Calculated properties

compound & system & theory & remark & result \\
\hline
gas-phase dissociation c-C4H3F5 → C4H3F4 (SMILES F[C]1CC(F)C1(F)F) + F & parent molecule: 1,1,2,2,3-pentafluorocyclobutane & r2SCAN-D4//ωB97X-D3(BJ) & not checked against measurements & bond dissociation energy at 0 K 4.90 eV \\
(101) wall between head-to-tail 90° domains in the polar o-phase (Pca21) of HfO$_2$ & a twin that exchanges a and c, by the operation (c,-b,a) & HSE06 on r2SCAN+rVV10 geometries & not checked against measurements & computed band gap (of a single domain, on the supercell's k-mesh) 6.07 eV; computed band gap (with the walls, on the supercell's k-mesh) 5.65 eV; valence band edge relative to a single domain's 0.34 eV; conduction band edge relative to a single domain's -0.08 eV; size of the potential step across the wall 0.18 eV \\
polar o-Hf$_{0.5}$Zr$_{0.5}$O$_2$ with 3.12% of the cations replaced by Mg and 1.56% of the O sites left vacant as compensation & no applied stress, random alloy modelled by one Zr$_{16}$Hf$_{15}$MgO$_{63}$ SQS, single-domain, axis convention: 1 the longest axis, 3 parallel to P on the fluorite-referenced branch & HSE06 & not checked against measurements & piezoelectric constant d33 -1.3 pm/V; piezoelectric constant d31 -4.0 pm/V; piezoelectric constant d32 -2.2 pm/V; piezoelectric constant d15 -3.9 pm/V; piezoelectric constant d24 6.5 pm/V; piezoelectric constant d33,f of a clamped film (along c) -3.00 pm/V \\
a stack of WSe2, MoSe2 and WSe2 (bottom to top) in AbA BaB AbA stacking & sites lettered from the bottom, anions in capitals, strained to a common lattice & rev-vdW-DF2 & not checked against measurements & valence band maximum relative to the vacuum above -5.204 eV; conduction band minimum relative to the vacuum above -4.138 eV \\
hydroxylated monoclinic ZrO$_2$ (-111) facet with 4.5 μ-OH groups per nm² & surface O atom (bonded to 2 H and Zr; donating an H bond to S; 0.5 Å above the adsorbate-free surface's top heavy atom) beside reacted MeSH (split into CH3S (on Zr) and H (on O)), adsorbed at a surface density of 0.75 × 10¹⁴ per cm² & r2SCAN+rVV10 & other products may be lower & shortest bond length O-H 0.96 Å; longest bond length O-H 1.03 Å; bond length O-Zr 2.26 Å; hydrogen-bond length from H to its acceptor (donated to S) 1.94 Å \\
bare Pt(111) slab & surface Pt atom (bonded to 9 Pt, and to C of the adsorbate; 0.1 Å above the adsorbate-free surface's top heavy atom) beside the adsorbed product of the step RuCp2 → Ru(C5H5)* + C5H5*, adsorbed at a surface density of 0.94 × 10¹⁴ per cm² & r2SCAN on r2SCAN+rVV10 geometries & the program warned about the relaxation's electronic state; the product may have lower forms & Bader charge of Pt (ground state) 0.05 e; Bader charge of Pt (with the core hole, counting its charge) 0.09 e \\
SiMe3F adsorbed on Si0.5Ge0.5(100)-(2×1), with one H on each dimer atom & coverage 0.82 per nm², intact & r2SCAN+rVV10 & one random arrangement of the alloy & shortest nonbonded distance from adsorbate H to surface H 2.29 Å \\
gas-phase reaction e + Si(O)H$_2$ → Si(O)H + H⁺ + 2e & - & PBE0-D3(BJ)//ωB97X-D3(BJ) & not checked against measurements & thermochemical threshold energy at 0 K 16.97 eV \\
InGaZnO$_4$ (amorphous, quench rate = 3 K/ps) & In atom (with a share of the trapped electrons; neighbours O at 2.22, 2.28, 2.29 and 2.44 Å; nearest metal Zn at 2.57 Å; 2.66 Å from the defect) at interstitial H (charge -1; as a hydroxyl; nearest metals Ga at 2.4 Å, In at 2.4 Å, Zn at 2.4 Å, In at 2.7 Å and Ga at 3.4 Å) & r2SCAN & not checked against measurements; a learned potential made the glass; metals trap two of the electrons, and in HSE06 such forms are almost never as stable as charge +1; includes a lasting rearrangement of the glass; without the cell's charged background, about 0.2 eV higher per unit of positive charge; with the core hole its sign may differ & initial-state In 1s binding-energy shift (relative to its element's mean in the defect-free film) 0.46 eV; initial-state In 1s binding-energy shift (relative to the same atom without the defect) -0.04 eV \\
wurtzite ZnO & defect pair of the oxygen vacancy and sodium substituting for zinc, charge +1, atom: O with 3 Zn at 1.91 to 1.92 Å and 1 Na at 2.16 Å, 2.2 Å from the defect & r2SCAN & - & Bader charge of O (ground state) -1.29 e; change in the Bader charge of O (from the perfect crystal) -0.02 e \\
non-crystalline In–Ga–Zn oxide with [In]:[Ga]:[Zn] = 1:3:6 & O atom (neighbours Ga at 1.90 Å (which has 3 O), Zn at 2.00 Å (4 O), Zn at 2.04 Å (5 O), Zn at 2.04 Å (4 O); 2.76 Å from the defect) at an O vacancy (charge +1; the missing O was bonded to 1 Ga and 3 Zn; nearest metals Ga at 1.6 Å, Zn at 2.0 Å, Zn at 2.0 Å, Zn at 2.6 Å and Zn at 3.5 Å) & LAK on r2SCAN geometries & not checked against measurements; a learned potential made the glass; this form is never the stable one in HSE06 & isotropic ¹⁷O hyperfine coupling -45.9 MHz; principal ¹⁷O hyperfine value (smallest in size) -36.4 MHz; principal ¹⁷O hyperfine value (middle in size) -36.7 MHz; principal ¹⁷O hyperfine value (largest in size) -64.6 MHz \\
thermal ALD process for Al$_3$Ta with Ta(CH$_3$O)$_5$ as the first precursor and AlH(CH$_3$)$_2$ as the second reactant on Al-terminated Al$_3$Ta(110) & doses: 10 Pa for 2 s then 100 Pa for 10 s, with 5 s purges & a mean-field microkinetic model on r2SCAN+rVV10//rev-vdW-DF2 (worse than guessing on published processes) & this model missed its lab check; the model has no sink for the precursor's carbon, so any that stays limits growth; saturation is unsure, as dense layers rebuild the surface; the cycles deposit an excess of the co-reactant's metal, with solid Al2O3 favoured; the co-reactant alone keeps depositing its own metal & net Al growth per cycle (300 °C) 45 atoms/nm²; net Ta growth per cycle (300 °C) 0.040 atoms/nm²; net Al growth per cycle (400 °C) 1100 atoms/nm²; net Ta growth per cycle (400 °C) 0.00 atoms/nm² \\